[r2SCAN+rVV10] orthorhombic BaLa3Te4 in Cmmm: volume per atom = 35.6 A^3/atom